Computed values

We ran PBE on the (010) surface of Lu<sub>2</sub>Sc<sub>3</sub>N<sub>5</sub> (lutetium scandium nitride) (Immm) (4.6 Å film) and found that its average nearest-neighbor distance ⟨d<sub>NN</sub>⟩ is 2.156 Å, its film thickness measured between the outermost atomic centers is 2.498 Å and its min. internuclear distance is 2.123 Å. When CuH (copper hydride) (P6<sub>3</sub>mc) is calculated with PBE (remark: doubtful: it includes the strain energy of another functional's geometry), the ΔH<sub>f</sub> is 0.08 eV/atom. When it is measured, the formation enthalpy is 5.1 kcal/mol (298 K). We ran HSE06 on hexagonal GaVC2 (P63mc) and found that its calculated energy gap is 0.94 eV. When NiZnAs<sub>2</sub>Te<sub>2</sub> (Pmn2<sub>1</sub>) is calculated with r2SCAN, the density of states N(E) averaged over approximately E<sub>F</sub> ± 0.4 eV is 0.235 states/eV per atom. We ran r2SCAN on a neutral vacant Nb site (Va<sub>Nb</sub>) in A15 Nb<sub>3</sub>Ge (32-atom cell) (remark: doubtful: the average over energy may be far from the value at the Fermi level itself, and can even change the other way) and found that its density of states N(E) averaged over approximately E<sub>F</sub> ± 0.4 eV is 0.867 states/eV per atom. We ran PBE on In<sub>2</sub>GaP<sub>3</sub> (indium gallium phosphide) (P3m1) and found that its lattice constant a is 4.106 Å and its unit-cell parameter c is 10.07 Å. We ran MACE-MPA-0 (machine-learned potential) on a neutral Pd-on-Pt antisite defect (Pd<sub>Pt</sub>) in Pt<sub>2</sub>Pd intermetallic (P-3m1) (27-atom cell, Pd-rich) and found that its defect formation energy is -0.07 eV. When the (110) surface of Ti2TaAl3 (Pmmm) (6.9 Å film) is calculated with PBEsol, the density of states N(E) averaged over approximately E<sub>F</sub> ± 0.2 eV is 1.023 states/eV per atom. We ran PBEsol on a neutral Mg vacancy (site 3 of 3) in Mg3As2 (P42/nmc) (40-atom cell) and found that its average outward displacement of the defect's nearest neighbors is 0.024 Å and its largest host-atom relaxation distance is 0.234 Å. We ran PET-OMAD-S (machine-learned potential) on beta-LiAsSe<sub>2</sub> and found that its ΔH<sub>f</sub> is -0.56 eV/atom. When Mo replacing Nb (Mo<sub>Nb</sub>) in NbWS<sub>3</sub>Se (P3m1) (1 in 4) is calculated with GFN1-xTB (tight binding), the density of states N(E) averaged over approximately E<sub>F</sub> ± 0.4 eV is 0.393 states/eV per atom. When Zn<sub>4</sub>S<sub>3</sub>O (P-43m) is calculated with PBE, the elastic Debye temperature θ<sub>D</sub> is 357.5 K. We ran optB86b-vdW+U on the (100) surface of ZnSnO3 (C2/m) (12.6 Å film) and found that its electron affinity (EA) is 5.67 eV. When a (001)-oriented film of KI (potassium iodide) (about 10 Å thick) is calculated with r2SCAN+D4, the electron affinity (EA) is 1.19 eV. We ran PBE on the (100) surface of FeB-type HfSi (Pnma) (10.2 Å film) and found that its WF is 2.74 eV. When the (11-20) surface of In<sub>2</sub>AsSb (P3m1) (6.7 Å film) is calculated with RPBE, the VBM depth below vacuum is 4.89 eV. When an isolated sheet of CdCl<sub>2</sub> (cadmium chloride) (P-4m2) (1 layer) is calculated with r2SCAN+D3(BJ), the cleavage energy is 0.19 J/m². When the (001) surface of NaCl-type MgSe (13.6 Å film) is calculated with PBE (remark: doubtful: it includes the strain energy of another functional's geometry), the specific surface energy is 0.31 J/m². When Ga replacing Si (Ga<sub>Si</sub>) (next to 5 Ge and 5 W) in WGeSi (Cm) (1 in 12) is calculated with r2SCAN, the density of states N(E) averaged over approximately E<sub>F</sub> ± 0.4 eV is 0.195 states/eV per atom. When the (110) surface of zinc-blende InP (F-43m) (10.5 Å film) is calculated with PBE, the electron affinity (EA) is 4.14 eV. Experiment gives it an electron affinity of 4.38 eV (single crystal, (110) face, photoelectric threshold minus gap). We ran PBEsol on CaZnMn<sub>4</sub>Se<sub>8</sub> (calcium zinc manganese selenide) (F-43m) (remark: not the ground state) and found that its density of states N(E) averaged over approximately E<sub>F</sub> ± 0.4 eV is 0.529 states/eV per atom, its spin polarisation in the vicinity of the Fermi level is 53.01 % and its largest on-site spin moment is 3.730 μB. When Fe substituting for V in Ta2VB6 (R-3m) (1 in 4) is calculated with r2SCAN, the density of states N(E) averaged over approximately E<sub>F</sub> ± 0.4 eV is 0.328 states/eV per atom and the largest on-site spin moment is 3.044 μB. We ran LDA on the (010) surface of HfTiSi<sub>2</sub> (hafnium titanium silicide) (Pmc2<sub>1</sub>) (10.3 Å film) and found that its WF is 4.17 eV. We ran PBE on C replacing N (C<sub>N</sub>) (site 1 of 2) in beta-Si<sub>3</sub>N<sub>4</sub> (12.5% C) and found that its lattice constant a is 7.818 Å, its unit-cell parameter c is 2.908 Å, its average distance from the dopant site to its 3 nearest neighbors is 1.846 Å and its change in average atomic volume is 2.574 %. We ran r2SCAN+D3(BJ) on a neutral Ga-on-P antisite defect (Ga<sub>P</sub>) in InGaP<sub>2</sub> (indium gallium phosphide) (R-3m) (28-atom cell) and found that its density of states N(E) averaged over approximately E<sub>F</sub> ± 0.4 eV is 0.273 states/eV per atom. When Sc replacing Hf (Sc<sub>Hf</sub>) in C14 HfAl<sub>2</sub> (P6<sub>3</sub>/mmc) (1 in 12) is calculated with PBEsol, the density of states N(E) averaged over approximately E<sub>F</sub> ± 0.4 eV is 0.385 states/eV per atom. We ran EAM (force field) on the (100) surface of FeCoPd (I4mm) (7.0 Å film) and found that its specific surface energy is 1.94 J/m². When Al<sub>2</sub>NP (P3m1) is calculated with PBEsol, the ΔH<sub>f</sub> is -0.70 eV/atom. When Sn<sub>5</sub>Si<sub>2</sub>Ge (I-42m) is calculated with PBE, the calculated energy gap is 0.00 eV. When K3Ta2NbO9 (P-3m1) is calculated with PBE, the lattice constant a is 5.696 Å and the unit-cell parameter c is 6.976 Å. When Mg<sub>4</sub>CdO<sub>5</sub> (magnesium cadmium oxide) (Immm) is calculated with PET-OMat-S (machine-learned potential), the volume is 10.6 A^3/atom. When the (100) surface of Cd<sub>2</sub>ZnSSe<sub>2</sub> (I-4m2) (10.5 Å film) is calculated with LDA, the electron affinity (EA) is 4.50 eV.